We ran PBEsol on LaAu$_{3}$Al$_{2}$ [P6/mmm] and found that its elastic constant C$_{33}$ is 198.9 GPa, its elastic constant C$_{44}$ is 49.31 GPa, its VRH Poisson's ratio is 0.337, its polycrystalline longitudinal elastic wave velocity v$_{l}$ is 3.963 km s⁻¹, its transverse sound velocity v$_{t}$ of the polycrystalline aggregate is 1.966 km s⁻¹ and its Debye temperature from elastic wave velocities is 243.6 K.

When AgAlGeSe4 [I-4] is calculated with r2SCAN, the elastic constant C$_{33}$ is 52.04 GPa, the elastic constant C$_{44}$ is 27.36 GPa, the VRH Poisson's ratio is 0.281, the polycrystalline longitudinal elastic wave velocity v$_{l}$ is 3.541 km s⁻¹, the transverse sound velocity v$_{t}$ of the polycrystalline aggregate is 1.953 km s⁻¹ and the Debye temperature from elastic wave velocities is 220.4 K.

We ran rev-vdW-DF2 on GeAs$_{4}$S$_{7}$ [P$\bar{3}$m1] and found that its elastic constant C$_{33}$ is 45.68 GPa, its elastic constant C$_{44}$ is 23.59 GPa and its VRH Poisson's ratio is 0.223.

We ran r2SCAN+D3(BJ) on matlockite-type bismuth(III) oxyiodide and found that its elastic constant C$_{33}$ is 28.99 GPa, its elastic constant C$_{44}$ is 12.32 GPa and its VRH Poisson's ratio is 0.244.

We ran PBEsol on Fe$_{2}$GaSi [P4/mmm] and found that its elastic constant C$_{33}$ is 340.5 GPa, its elastic constant C$_{44}$ is 145.5 GPa, its largest local magnetic moment (spin contribution) is 0.089 Bohr magnetons, its VRH Poisson's ratio is 0.276, its polycrystalline longitudinal elastic wave velocity v$_{l}$ is 7.016 km s⁻¹ and its transverse sound velocity v$_{t}$ of the polycrystalline aggregate is 3.900 km s⁻¹.

When Ti$_{4}$AlC$_{2}$O [P$\bar{6}$m2] is calculated with HISS, the elastic constant C$_{33}$ is 403.7 GPa, the elastic constant C$_{44}$ is 138.3 GPa, the VRH Poisson's ratio is 0.185, the polycrystalline longitudinal elastic wave velocity v$_{l}$ is 9.358 km s⁻¹, the transverse sound velocity v$_{t}$ of the polycrystalline aggregate is 5.818 km s⁻¹ and the Debye temperature from elastic wave velocities is 844.1 K.

When IrCoSi [P4/nmm] is calculated with PBEsol (remark: doubtful), the elastic constant C$_{33}$ is 501.4 GPa, the VRH Poisson's ratio is 0.355 and the polycrystalline longitudinal elastic wave velocity v$_{l}$ is 5.546 km s⁻¹.

We ran r2SCAN on CaSnTe$_{2}$ [P4/mmm] and found that its elastic constant C$_{33}$ is 98.69 GPa, its elastic constant C$_{44}$ is 14.77 GPa, its VRH Poisson's ratio is 0.249, its polycrystalline longitudinal elastic wave velocity v$_{l}$ is 3.790 km s⁻¹, its transverse sound velocity v$_{t}$ of the polycrystalline aggregate is 2.191 km s⁻¹ and its Debye temperature from elastic wave velocities is 226.4 K.

We ran r2SCAN+rVV10 on Pb$_{2}$Sb$_{2}$S$_{3}$Po$_{2}$ [P$\bar{3}$m1] and found that its elastic constant C$_{33}$ is 51.03 GPa, its elastic constant C$_{44}$ is 22.41 GPa and its VRH Poisson's ratio is 0.273.

When Ru$_{3}$Ir$_{2}$Cu$_{2}$ [R$\bar{3}$m] is calculated with PBEsol, the elastic constant C$_{33}$ is 496.1 GPa, the elastic constant C$_{44}$ is 111.6 GPa, the VRH Poisson's ratio is 0.276, the polycrystalline longitudinal elastic wave velocity v$_{l}$ is 5.786 km s⁻¹, the transverse sound velocity v$_{t}$ of the polycrystalline aggregate is 3.219 km s⁻¹ and the Debye temperature from elastic wave velocities is 451.8 K.

We ran r2SCAN on HfAuGa [P$\bar{6}$2m] (on the lattice of HfRhGa) and found that its elastic constant C$_{33}$ is 206.3 GPa, its elastic constant C$_{44}$ is 87.87 GPa, its VRH Poisson's ratio is 0.381, its polycrystalline longitudinal elastic wave velocity v$_{l}$ is 4.334 km s⁻¹, its transverse sound velocity v$_{t}$ of the polycrystalline aggregate is 1.900 km s⁻¹ and its Debye temperature from elastic wave velocities is 250.8 K.

We ran r2SCAN on potassium acid fluoride [P6$_{3}$/mmc] (on the lattice of TlHF2) and found that its elastic constant C$_{33}$ is 32.43 GPa, its elastic constant C$_{44}$ is 4.70 GPa, its VRH Poisson's ratio is 0.254, its polycrystalline longitudinal elastic wave velocity v$_{l}$ is 3.445 km s⁻¹, its transverse sound velocity v$_{t}$ of the polycrystalline aggregate is 1.979 km s⁻¹ and its Debye temperature from elastic wave velocities is 243.5 K.

When CdMg5Te6 [P3m1] is calculated with PBEsol, the elastic constant C$_{33}$ is 59.35 GPa, the elastic constant C$_{44}$ is 10.44 GPa, the VRH Poisson's ratio is 0.354, the polycrystalline longitudinal elastic wave velocity v$_{l}$ is 3.598 km s⁻¹, the transverse sound velocity v$_{t}$ of the polycrystalline aggregate is 1.710 km s⁻¹ and the Debye temperature from elastic wave velocities is 177.6 K.

We ran PBEsol on Sc$_{4}$ZrZn$_{5}$ [P4/mmm] and found that its elastic constant C$_{33}$ is 119.5 GPa, its elastic constant C$_{44}$ is 74.88 GPa, its VRH Poisson's ratio is 0.280, its polycrystalline longitudinal elastic wave velocity v$_{l}$ is 5.224 km s⁻¹, its transverse sound velocity v$_{t}$ of the polycrystalline aggregate is 2.890 km s⁻¹ and its Debye temperature from elastic wave velocities is 366.2 K.

When WMo3S7Se [P3m1] is calculated with rVV10, the elastic constant C$_{33}$ is 56.81 GPa, the elastic constant C$_{44}$ is 13.93 GPa and the VRH Poisson's ratio is 0.240.

We ran r2SCAN on Sc4PtAu2Ga [R-3m] and found that its elastic constant C$_{33}$ is 193.4 GPa, its elastic constant C$_{44}$ is 37.88 GPa, its VRH Poisson's ratio is 0.340, its polycrystalline longitudinal elastic wave velocity v$_{l}$ is 4.269 km s⁻¹, its transverse sound velocity v$_{t}$ of the polycrystalline aggregate is 2.103 km s⁻¹ and its Debye temperature from elastic wave velocities is 264.2 K.

We ran N12 on LiBa$_{2}$CuAs$_{2}$ [P$\bar{6}$m2] and found that its elastic constant C$_{33}$ is 69.23 GPa, its elastic constant C$_{44}$ is 31.78 GPa, its VRH Poisson's ratio is 0.217, its polycrystalline longitudinal elastic wave velocity v$_{l}$ is 3.963 km s⁻¹, its transverse sound velocity v$_{t}$ of the polycrystalline aggregate is 2.383 km s⁻¹ and its Debye temperature from elastic wave velocities is 267.5 K.

We ran r2SCAN on W2AlC [P63/mmc] and found that its elastic constant C$_{33}$ is 373.1 GPa, its elastic constant C$_{44}$ is 141.6 GPa, its VRH Poisson's ratio is 0.295, its polycrystalline longitudinal elastic wave velocity v$_{l}$ is 5.359 km s⁻¹, its transverse sound velocity v$_{t}$ of the polycrystalline aggregate is 2.891 km s⁻¹ and its Debye temperature from elastic wave velocities is 406.7 K.

When copper(I) perrhenate [I4$_{1}$cd] is calculated with HSE06, the elastic constant C$_{33}$ is 56.42 GPa, the elastic constant C$_{44}$ is 12.23 GPa, the VRH Poisson's ratio is 0.361, the polycrystalline longitudinal elastic wave velocity v$_{l}$ is 3.004 km s⁻¹, the transverse sound velocity v$_{t}$ of the polycrystalline aggregate is 1.401 km s⁻¹ and the Debye temperature from elastic wave velocities is 186.6 K.

When SrNi$_{2}$SiGe [I4mm] is calculated with HSE06, the elastic constant C$_{33}$ is 79.22 GPa, the elastic constant C$_{44}$ is 36.46 GPa, the VRH Poisson's ratio is 0.233, the polycrystalline longitudinal elastic wave velocity v$_{l}$ is 4.515 km s⁻¹, the transverse sound velocity v$_{t}$ of the polycrystalline aggregate is 2.664 km s⁻¹ and the Debye temperature from elastic wave velocities is 339.5 K.

When RbBeP [P63/mmc] is calculated with PBEsol+D3, the elastic constant C$_{33}$ is 85.57 GPa, the elastic constant C$_{44}$ is 20.01 GPa, the VRH Poisson's ratio is 0.202, the polycrystalline longitudinal elastic wave velocity v$_{l}$ is 5.304 km s⁻¹, the transverse sound velocity v$_{t}$ of the polycrystalline aggregate is 3.241 km s⁻¹ and the Debye temperature from elastic wave velocities is 383.2 K.

When CsRbLi2Te2 [P4mm] is calculated with LDA, the elastic constant C$_{33}$ is 31.94 GPa, the elastic constant C$_{44}$ is 6.52 GPa, the VRH Poisson's ratio is 0.289, the polycrystalline longitudinal elastic wave velocity v$_{l}$ is 2.847 km s⁻¹, the transverse sound velocity v$_{t}$ of the polycrystalline aggregate is 1.552 km s⁻¹ and the Debye temperature from elastic wave velocities is 163.8 K.

We ran PBEsol on NbNi$_{7}$ [P$\bar{6}$m2] and found that its elastic constant C$_{33}$ is 405.9 GPa, its elastic constant C$_{44}$ is 70.05 GPa, its VRH Poisson's ratio is 0.333, its polycrystalline longitudinal elastic wave velocity v$_{l}$ is 6.075 km s⁻¹, its transverse sound velocity v$_{t}$ of the polycrystalline aggregate is 3.039 km s⁻¹ and its Debye temperature from elastic wave velocities is 454.4 K.

We ran r2SCAN on Sr$_{2}$PdH$_{4}$ [I4/mmm] (on the lattice of Ca2PdH4) and found that its elastic constant C$_{33}$ is 121.7 GPa, its elastic constant C$_{44}$ is 30.42 GPa, its VRH Poisson's ratio is 0.315, its polycrystalline longitudinal elastic wave velocity v$_{l}$ is 4.873 km s⁻¹, its transverse sound velocity v$_{t}$ of the polycrystalline aggregate is 2.533 km s⁻¹ and its Debye temperature from elastic wave velocities is 364.4 K.